DFT results

formula, system, method, remark, initial-state O 1s core-level binding energy shift relative to the O average in the defect-free film [eV], initial-state oxygen 1s core-electron binding energy minus that of the same atom without the defect [eV]
amorphous In-Ga-Zn-O (In:Ga:Zn = 1:3:2), "O atom (bonded to 1 Ga and 2 Zn; 2.40 Å from the defect) at interstitial H (charge -1; as H on metal; nearest metals Zn at 1.8 Å, In at 1.8 Å, Ga at 2.6 Å, Zn at 2.9 Å and Zn at 3.0 Å)", DFT (r2SCAN), "not checked against measurements; a learned potential made the glass; usually not the lowest form at this charge; without the cell's charged background, about 0.2 eV higher per unit of positive charge; with the core hole its sign may differ", -0.55, -0.13
amorphous InGaZnO4 (cooled at 270 K/ps), "O atom (bonded to 2 Ga and 1 Zn; to 2 Ga and 2 Zn without the defect; 2.62 Å from the defect) at an O vacancy holding one H (charge +1; as H on metal; the missing O was bonded to 1 In, 1 Ga and 1 Zn; nearest metals Ga at 1.8 Å, Zn at 1.9 Å, In at 2.2 Å, Zn at 3.2 Å and Ga at 3.2 Å)", DFT (r2SCAN), "not checked against measurements; a learned potential made the glass; without the cell's charged background, about 0.2 eV higher per unit of positive charge; with the core hole its sign may differ", 0.67, 0.27
amorphous InGaO_x (In/Ga = 1/1), "O atom (bonded to 2 In and 1 Ga; 2.47 Å from the defect) at interstitial H (charge -1; as H on metal; nearest metals Ga at 1.8 Å, In at 2.0 Å, In at 2.7 Å, In at 3.1 Å and In at 3.4 Å)", DFT (r2SCAN), "not checked against measurements; a learned potential made the glass; usually not the lowest form at this charge; includes a lasting rearrangement of the glass; without the cell's charged background, about 0.2 eV higher per unit of positive charge; with the core hole its sign may differ", -0.36, -0.03
amorphous In-Ga-Zn-O (In:Ga:Zn = 5:1:3), "O atom (bonded to 3 In and 1 Zn; 2.69 Å from the defect) at interstitial H (charge +1; as a hydroxyl; nearest metals Zn at 2.4 Å, In at 2.5 Å, In at 2.8 Å, In at 3.0 Å and In at 3.1 Å)", DFT (r2SCAN), "not checked against measurements; a learned potential made the glass; without the cell's charged background, about 0.2 eV higher per unit of positive charge; with the core hole its sign may differ", -0.06, 0.05
amorphous In-Ga-Zn-O (In:Ga:Zn = 10:1:1), "O atom (bonded to 3 In and 1 Zn; 3.37 Å from the defect) at an O vacancy (charge +2; the missing O was bonded to 3 In and 1 Zn; nearest metals In at 2.5 Å, In at 2.5 Å, In at 2.6 Å, Zn at 2.7 Å and In at 3.3 Å)", DFT (r2SCAN), "not checked against measurements; a learned potential made the glass; without the cell's charged background, about 0.2 eV higher per unit of positive charge; with the core hole its sign may differ", -0.12, -0.12
amorphous In-Ga-Zn-O (In:Ga:Zn = 2:1:1), "O atom (bonded to 3 In and 1 Zn; 2.47 Å from the defect) at an O vacancy holding one H (charge +1; as H on metal; the missing O was bonded to 3 In and 1 Zn; nearest metals In at 1.9 Å, In at 2.5 Å, Zn at 2.6 Å, In at 2.7 Å and In at 3.3 Å)", DFT (r2SCAN), "not checked against measurements; a learned potential made the glass; includes a lasting rearrangement of the glass; without the cell's charged background, about 0.2 eV higher per unit of positive charge; with the core hole its sign may differ", 0.51, 0.24
amorphous In-Ga-Zn-O (In:Ga:Zn = 1:2:1), "O atom (bonded to 3 Ga; 2.96 Å from the defect) at interstitial H (charge -1; as a hydroxyl; nearest metals Zn at 2.5 Å, Zn at 2.5 Å, Zn at 2.5 Å, Ga at 3.2 Å and Ga at 3.2 Å)", DFT (r2SCAN), "not checked against measurements; a learned potential made the glass; metals trap two of the electrons, and in HSE06 such forms are almost never as stable as charge +1; includes a lasting rearrangement of the glass; without the cell's charged background, about 0.2 eV higher per unit of positive charge; with the core hole its sign may differ", 0.72, 0.18
amorphous In-Zn oxide (In:Zn = 1:1), "O atom (bonded to 2 In and 1 Zn; 2.69 Å from the defect) at an O vacancy holding one H (charge +1; as H on metal; the missing O was bonded to 2 In and 1 Zn; nearest metals Zn at 1.9 Å, In at 1.9 Å, In at 2.1 Å, Zn at 3.4 Å and Zn at 3.5 Å)", DFT (r2SCAN), "not checked against measurements; a learned potential made the glass; without the cell's charged background, about 0.2 eV higher per unit of positive charge; with the core hole its sign may differ", -0.01, 0.39
amorphous Ga2O3, "O atom (bonded to 3 Ga; 2.90 Å from the defect) at an O vacancy holding one H (charge -1; as H on metal; the missing O was bonded to 3 Ga; nearest metals Ga at 1.3 Å, Ga at 1.6 Å, Ga at 2.6 Å, Ga at 3.5 Å and Ga at 3.5 Å)", DFT (r2SCAN), "not checked against measurements; a learned potential made the glass; metals trap two of the electrons, and in HSE06 such forms are almost never as stable as charge +1; without the cell's charged background, about 0.2 eV higher per unit of positive charge; with the core hole its sign may differ", 0.09, -0.28